DFT results

With transition-state theory on HSE06-D3(BJ)//r2SCAN+rVV10, we obtain for methanethiol adsorbed on amorphous HfO2 with 6.7 OH/nm² (simulation cell cross-section 1.19 nm²) (remark: not checked against measurements; one patch of a glass that a learned potential made) a Arrhenius activation energy of molecular desorption (250 °C) of 0.84 eV, a log10 of the rate constant of molecular desorption in s⁻¹ (150 °C) of 6.4, a log10 of the rate constant of molecular desorption in s⁻¹ (250 °C) of 8.3, a log10 of the rate constant of molecular desorption in s⁻¹ (350 °C) of 9.6 and a log10 of the rate constant of molecular desorption in s⁻¹ (450 °C) of 10.5.
With transition-state theory on rev-vdW-DF2//r2SCAN+rVV10, we obtain for hydridodimethylaluminium adsorbed on TiN (100), bare (simulation cell cross-section 1.16 nm²) (remark: not checked against measurements) a Arrhenius activation energy of molecular desorption (250 °C) of 2.11 eV, a log10 of the rate constant of molecular desorption in s⁻¹ (150 °C) of -6.0, a log10 of the rate constant of molecular desorption in s⁻¹ (250 °C) of -1.2, a log10 of the rate constant of molecular desorption in s⁻¹ (350 °C) of 2.0 and a log10 of the rate constant of molecular desorption in s⁻¹ (450 °C) of 4.4.
With transition-state theory on rev-vdW-DF2//r2SCAN+rVV10, we obtain for (ethylcyclopentadienyl)(pyrrolyl)ruthenium adsorbed on clean tungsten (110) surface (simulation cell cross-section 1.13 nm²) (remark: this method missed its lab check on desorption; crowded by its periodic images; the adsorbed molecule has a nearly broken bond) a Arrhenius activation energy of molecular desorption (250 °C) of 5.01 eV, a log10 of the rate constant of molecular desorption in s⁻¹ (150 °C) of -41.2, a log10 of the rate constant of molecular desorption in s⁻¹ (250 °C) of -29.8, a log10 of the rate constant of molecular desorption in s⁻¹ (350 °C) of -22.1 and a log10 of the rate constant of molecular desorption in s⁻¹ (450 °C) of -16.5.
With transition-state theory on HSE06-D3(BJ)//r2SCAN+rVV10, we obtain for bis(tert-butylimido)bis(dimethylamido)molybdenum adsorbed on a full inhibitor layer of ethanol (bound by EtOH + OH* → C2H5O* + H2O; 5.4 per nm²), less one molecule per cell, on amorphous Al2O3 with 7.2 OH/nm² (simulation cell cross-section 1.11 nm²) (remark: not checked against measurements; crowded by its periodic images; one patch of a glass that a learned potential made; the slab has a lower form; with estimated vibrations) a Arrhenius activation energy of molecular desorption (250 °C) of 0.99 eV, a log10 of the rate constant of molecular desorption in s⁻¹ (150 °C) of 7.9, a log10 of the rate constant of molecular desorption in s⁻¹ (250 °C) of 10.1 and a log10 of the rate constant of molecular desorption in s⁻¹ (350 °C) of 11.7.
Calculations on methoxytrimethylsilane adsorbed on amorphous SiO2 with 4.1 OH/nm² (simulation cell cross-section 1.45 nm²) with transition-state theory on optB88-vdW//r2SCAN+rVV10 (remark: not checked against measurements; one patch of a glass that a learned potential made; the slab has a lower form) yield a Arrhenius activation energy of molecular desorption (250 °C) of 1.15 eV, a log10 of the rate constant of molecular desorption in s⁻¹ (150 °C) of 4.5, a log10 of the rate constant of molecular desorption in s⁻¹ (250 °C) of 7.1, a log10 of the rate constant of molecular desorption in s⁻¹ (350 °C) of 8.9 and a log10 of the rate constant of molecular desorption in s⁻¹ (450 °C) of 10.2.
With transition-state theory on HSE06-D3(BJ)//r2SCAN+rVV10, we obtain for tetrakis(ethylmethylamido)hafnium adsorbed on a full inhibitor layer of butanal (bound by butanal → C4H8O*; 0.9 per nm²) on a-Si3N4 slab terminated by NH2 (4.3 nm⁻²) and NH (4.3 nm⁻²) (simulation cell cross-section 1.16 nm²) (remark: not checked against measurements; crowded by its periodic images; one patch of a glass that a learned potential made; the slab has a lower form; with estimated vibrations) a Arrhenius activation energy of molecular desorption (250 °C) of 1.31 eV, a log10 of the rate constant of molecular desorption in s⁻¹ (150 °C) of 4.8, a log10 of the rate constant of molecular desorption in s⁻¹ (250 °C) of 7.8 and a log10 of the rate constant of molecular desorption in s⁻¹ (350 °C) of 9.8.
Calculations on RuO4 adsorbed on a full inhibitor layer of methanethiol (bound by MeSH → CH3S* + ½ H2; 6.3 per nm²), less one molecule per cell, on clean ruthenium (0001) surface (simulation cell cross-section 1.57 nm²) with transition-state theory on r2SCAN+rVV10 (remark: not checked against measurements; the inhibitors move aside, over an unknown barrier; with estimated vibrations) yield a Arrhenius activation energy of molecular desorption (250 °C) of 3.50 eV, a log10 of the prefactor of molecular desorption in s⁻¹ (250 °C) of 17.7, a log10 of the rate constant of molecular desorption in s⁻¹ (150 °C) of -23.9, a log10 of the rate constant of molecular desorption in s⁻¹ (250 °C) of -15.9 and a log10 of the rate constant of molecular desorption in s⁻¹ (350 °C) of -10.6.
Calculations on MoOF4 adsorbed on a-MoO3 with 4.1 OH/nm² (Mo native oxide model) (simulation cell cross-section 1.46 nm²) with transition-state theory on r2SCAN+rVV10 (remark: not checked against measurements; one patch of a glass that a learned potential made) yield a Arrhenius activation energy of molecular desorption (250 °C) of 0.96 eV, a log10 of the prefactor of molecular desorption in s⁻¹ (250 °C) of 16.9, a log10 of the rate constant of molecular desorption in s⁻¹ (150 °C) of 5.4, a log10 of the rate constant of molecular desorption in s⁻¹ (250 °C) of 7.7, a log10 of the rate constant of molecular desorption in s⁻¹ (350 °C) of 9.1 and a log10 of the rate constant of molecular desorption in s⁻¹ (450 °C) of 10.2.
With transition-state theory on r2SCAN+rVV10, we obtain for diethyl disulfide adsorbed on clean copper (111) surface (simulation cell cross-section 0.88 nm²) (remark: crowded by its periodic images) a Arrhenius activation energy of molecular desorption (250 °C) of 1.35 eV, a log10 of the prefactor of molecular desorption in s⁻¹ (250 °C) of 17.1, a log10 of the rate constant of molecular desorption in s⁻¹ (150 °C) of 1.0, a log10 of the rate constant of molecular desorption in s⁻¹ (250 °C) of 4.1, a log10 of the rate constant of molecular desorption in s⁻¹ (350 °C) of 6.2 and a log10 of the rate constant of molecular desorption in s⁻¹ (450 °C) of 7.6.
Calculations on tricarbonyl(trimethylenemethane)ruthenium adsorbed on Cu2O(100) with a bridging OH density of 5.6 nm⁻², as a model of the native oxide on Cu (simulation cell cross-section 1.43 nm²) with transition-state theory on optB88-vdW//r2SCAN+rVV10 (remark: not checked against measurements) yield a Arrhenius activation energy of molecular desorption (250 °C) of 0.63 eV, a log10 of the rate constant of molecular desorption in s⁻¹ (150 °C) of 9.4, a log10 of the rate constant of molecular desorption in s⁻¹ (250 °C) of 10.8, a log10 of the rate constant of molecular desorption in s⁻¹ (350 °C) of 11.8 and a log10 of the rate constant of molecular desorption in s⁻¹ (450 °C) of 12.5.
With transition-state theory on ωB97M-V//r2SCAN+rVV10, we obtain for H2 adsorbed on a full inhibitor layer of acetylacetone (enol) (bound by Hacac + OH* → C5H7O2* + H2O; 2.0 per nm²) on amorphous TiO2 with 4.1 OH per nm² (1.46 nm² cell) (remark: r2SCAN+rVV10 missed its lab check on layers' densities and losses; one patch of a glass that a learned potential made) a Arrhenius activation energy of molecular desorption (250 °C) of 0.07 eV, a log10 of the rate constant of molecular desorption in s⁻¹ (150 °C) of 12.5, a log10 of the rate constant of molecular desorption in s⁻¹ (250 °C) of 12.7, a log10 of the rate constant of molecular desorption in s⁻¹ (350 °C) of 12.8 and a log10 of the rate constant of molecular desorption in s⁻¹ (450 °C) of 12.8.
With transition-state theory on optB88-vdW//r2SCAN+rVV10, we obtain for Si2H6 adsorbed on clean p(2×2)-reconstructed Si0.5Ge0.5(100) surface with asymmetric dimers (simulation cell cross-section 1.22 nm²) (remark: not checked against measurements; one random arrangement of the alloy) a Arrhenius activation energy of molecular desorption (250 °C) of 0.52 eV, a log10 of the rate constant of molecular desorption in s⁻¹ (150 °C) of 9.6, a log10 of the rate constant of molecular desorption in s⁻¹ (250 °C) of 10.8, a log10 of the rate constant of molecular desorption in s⁻¹ (350 °C) of 11.6 and a log10 of the rate constant of molecular desorption in s⁻¹ (450 °C) of 12.1.
Calculations on butanethiol adsorbed on TiC (100), bare (simulation cell cross-section 1.21 nm²) with transition-state theory on r2SCAN+rVV10 (remark: not checked against measurements) yield a Arrhenius activation energy of molecular desorption (250 °C) of 0.93 eV, a log10 of the prefactor of molecular desorption in s⁻¹ (250 °C) of 17.5, a log10 of the rate constant of molecular desorption in s⁻¹ (150 °C) of 6.4, a log10 of the rate constant of molecular desorption in s⁻¹ (250 °C) of 8.6, a log10 of the rate constant of molecular desorption in s⁻¹ (350 °C) of 10.0 and a log10 of the rate constant of molecular desorption in s⁻¹ (450 °C) of 11.0.